Computed values

SCAN+rVV10 run on TeBr3 (Cm, monoclinic), at p = 1 GPa finished: volume = 32 Å³/atom